Within r2SCAN+rVV10, Cs3Nb2Br9 (P63/mmc) is found to have an E_f of -1.56 eV atom⁻¹. Within r2SCAN, BaCu4Se3 (#63) is found to have an E_f of -0.70 eV atom⁻¹. Na2Ca2I3Br3 (#146) was studied in BEEF-vdW, where its E_f equals -1.71 eV atom⁻¹. Within r2SCAN, RbPd5TlTe2 (#123) is found to have an E_f of -0.51 eV atom⁻¹. Within r2SCAN+rVV10, SrGe2Se3 (#164) is found to have an E_f of -0.82 eV atom⁻¹. Within r2SCAN, Mg4Hg3P2 (#139) is found to have an E_f of -0.24 eV atom⁻¹. Within r2SCAN, Sr3MoN4 (#161) is found to have an E_f of -0.98 eV atom⁻¹. Within r2SCAN, CaBe2Ge2 (#164) is found to have an E_f of -0.10 eV atom⁻¹. ScHfBeAl3 (#166) was studied in r2SCAN, where its E_f equals -0.43 eV atom⁻¹. Within r2SCAN+rVV10, K2BrCl5 (#12) is found to have an E_f of -1.23 eV atom⁻¹. Within r2SCAN, Mg2SbN3 (C2/c) is found to have an E_f of -0.50 eV atom⁻¹. Sb(SeO3)F (#11) was studied in r2SCAN+D4, where its E_f equals -1.34 eV atom⁻¹. alpha-lead tetrafluorostannate (#129) was studied in PBEsol, where its E_f equals -2.27 eV atom⁻¹. Sn2(BF4)IF2 (#1) was studied in r2SCAN+rVV10, where its E_f equals -2.41 eV atom⁻¹. Within r2SCAN+rVV10, 36H-silicon carbide is found to have an E_f of -0.32 eV atom⁻¹. Measurements on SiC (β, cubic, F-43m) find a formation enthalpy of -65.3 kJ/mol (298 K). RaBa2Cl6 (#189) was studied in r2SCAN+rVV10, where its E_f equals -3.00 eV atom⁻¹. K4TiWP4 (#23) was studied in r2SCAN+rVV10, where its E_f equals -0.63 eV atom⁻¹. Li2CaPbF6 (#225) was studied in HSE06, where its E_f equals -3.04 eV atom⁻¹. Within r2SCAN, CuInSi2As4 (#82) is found to have an E_f of -0.18 eV atom⁻¹. FeOsP8 (#5) was studied in r2SCAN, where its E_f equals -0.36 eV atom⁻¹. Within r2SCAN, BiTaO2F4 (#62) is found to have an E_f of -2.87 eV atom⁻¹. Within r2SCAN, ScTaSn (#139) is found to have an E_f of -0.41 eV atom⁻¹. Within HSE06, Li2AgSb (#216) is found to have an E_f of -0.53 eV atom⁻¹. ThTe2Br2 (#2) was studied in rev-vdW-DF2, where its E_f equals -1.23 eV atom⁻¹.